Simulation summary

| Compound | Symmetry | Case | Functional | Remark | Result |
|---|---|---|---|---|---|
| LiMnAs | P4/nmm | neutral Li-site vacancy, 24-site supercell | PBEsol | - | N(E) within ~0.4 eV of E_F 0.255 states/eV per atom; total spin moment per cell 0.000 μB; highest spin magnetic moment among all atomic sites 3.282 μB |
| BAlSb2 | R3m | - | PBEsol | - | N(E) within ~0.4 eV of E_F 0.085 states/eV per atom |
| Hf2Ge | I4/mcm | neutral Ge self-interstitial, 24-site supercell | revPBE | - | N(E) within ~0.4 eV of E_F 0.467 states/eV per atom |
| Li2InGa2As | P3m1 | Si incorporated on the Ga sublattice (next to 1 As, 3 In and 3 Li), substituted fraction x = 1/12 | PBEsol | - | N(E) within ~0.4 eV of E_F 0.272 states/eV per atom |
| YAuSn | P6_3mc | Cd incorporated on the Au sublattice, x_Cd = 25% | r2SCAN | - | N(E) within ~0.4 eV of E_F 0.301 states/eV per atom |
| CuAuAgSn | F-43m | - | optB88-vdW | - | N(E) within ~0.4 eV of E_F 0.248 states/eV per atom |
| Mg3ZnIn2 | P-62m | neutral B interstitial, 36-atom cell | r2SCAN+SOC | - | N(E) within ~0.4 eV of E_F 0.367 states/eV per atom |
| Nb5S8 | C2/m | - | LDA | - | N(E) within ~0.4 eV of E_F 0.418 states/eV per atom |
| SnGeSi | P3m1 | - | SCAN | - | N(E) within ~0.4 eV of E_F 0.067 states/eV per atom |
| WMoCuAl5 | P4/mmm | - | PBE | - | N(E) within ~0.4 eV of E_F 0.184 states/eV per atom |
| TaTi3Si2Ge2 | Pmmm | neutral Ta-site vacancy, 32-site supercell | r2SCAN | - | N(E) within ~0.4 eV of E_F 0.577 states/eV per atom |
| Hf3Ge2 | P4/mbm | Zr incorporated on the Hf sublattice (4-fold site), x_Zr = 16.7% | r2SCAN | - | N(E) within ~0.4 eV of E_F 0.588 states/eV per atom |
| Hf2ZrTiN4 | P2/m | - | PBEsol | - | N(E) within ~0.4 eV of E_F 0.378 states/eV per atom |
| GeSi7 | R3 | neutral Ge vacancy, 32-atom cell | GFN1-xTB (tight binding) | - | N(E) within ~0.4 eV of E_F 0.289 states/eV per atom |
| LiCu3 | I4/mmm | neutral Cu-site vacancy (site 2 of 2), 32-site supercell | PW91 | - | N(E) within ~0.4 eV of E_F 0.323 states/eV per atom |
| ZrCl3 | P63/mcm | - | LDA | doubtful | N(E) within ~0.4 eV of E_F 0.331 states/eV per atom |
| C15 TaCo2 | Fd-3m | Zr substituting for Ta, 1 in 8 | PBE | - | N(E) within ~0.4 eV of E_F 1.427 states/eV per atom; DOS spin polarization near E_F -14.52 %; highest spin magnetic moment among all atomic sites 0.409 μB |
| HfTiSi4 | P2_1/m | - | vdW-DF-cx | - | N(E) within ~0.4 eV of E_F 0.264 states/eV per atom |
| MgRuN2 | R3m | neutral N-site vacancy (next to 1 Mg and 3 Ru), 28-site supercell | r2SCAN | - | N(E) within ~0.4 eV of E_F 0.435 states/eV per atom |
| HfTiSiGe | P1 | - | r2SCAN+SOC | - | N(E) within ~0.4 eV of E_F 0.365 states/eV per atom |
| Si8C7Ge | Pm | - | rVV10 | - | N(E) within ~0.4 eV of E_F 0.077 states/eV per atom |
| Li5Sn2 | R-3m | neutral Sn-site vacancy, 28-site supercell | r2SCAN+rVV10 | - | N(E) within ~0.4 eV of E_F 0.214 states/eV per atom |
| NbTaTi2Si4 | Pmmm | neutral Ta-site vacancy, 32-site supercell | SCAN | - | N(E) within ~0.4 eV of E_F 0.494 states/eV per atom |
| MnFePd3Ni3 | Pmmm | - | PBEsol | - | N(E) within ~0.4 eV of E_F 0.747 states/eV per atom; DOS spin polarization near E_F -28.18 %; highest spin magnetic moment among all atomic sites 3.634 μB |